[r²SCAN+rVV10] LiTlHPO3 in C2, monoclinic, excess electron self-trapped as a small polaron: trapping energy E_trap = 0.86 eV, level position below the CBM = 1.85 eV, strain energy of the distorted lattice = 0.99 eV
[DFT-HSE06] gallia (Ga2O3), diffusion of interstitial Pt, β-phase, charge state +2 (remark: this method missed its lab check): Em along [0 1 0] = 1.46 eV
[DFT-HSE06] zinc blende gallium(III) phosphide in F-43m, cubic, Mg(Ga)–V(P): magnetic moment (q = +2) = 0 μ_B, magnetic moment (q = 0) = 0 μ_B, magnetic moment (q = -1) = 1 μ_B, magnetic moment (q = -2) = 0 μ_B, magnetic moment (q = -3) = 1 μ_B
[r²SCAN+rVV10] Sr2CoIrSi2 in P-4m2: nearest-neighbour Co–Si distance = 2.33 Å, nearest-neighbour Ir–Si distance = 2.33 Å, nearest-neighbour Sr–Si distance = 3.19 Å
[DFT-r2SCAN] BaYCoMnO5 in Pm, monoclinic: magnetization = 0.17 T, Fermi-level spin polarization = 35 %
[DFT-r2SCAN] BaZnPF in P4/nmm, tetragonal, (1 0 1)-oriented surface, top layer Ba, then ZnF, from the bulk band edges: ionization potential = 2.45 eV
[DFT-r2SCAN] MnRhSi in Pnma, orthorhombic, (0 0 1)-oriented surface, top layer Mn, then Si: on-site magnetic moment μ of the outermost Mn atoms = 4.03 μ_B
[r²SCAN with HSE06 band edges] calcium dihydrogen diphosphate (CaH2P2O7) in C2/c, monoclinic, S(O) center, site 4e at 0 0.53 0.25 (remark: further charges may be stable): number of unpaired electrons (q = +2) = 0.00, number of unpaired electrons (q = +1) = 1, number of unpaired electrons (q = 0) = 0.00